DyMgCu4 in F-43m by r²SCAN → ρ_calc 8.02 g/cm3, decomposition energy ΔEd (compound minus competing phases) -34 meV per atom, D(EF) 0.41 per eV per atom
MnGa4 in Im-3m, (110) surface by r²SCAN → surface energy γ 1.3 J/m^2
Ba2CeYTi2N6 in P-1 by r²SCAN → calculated VBM–CBM gap 0.2 eV
K2Ba3Hf2O5ClF5 in P4/nmm by r²SCAN+rVV10 → effective mass of electrons 0.89 m₀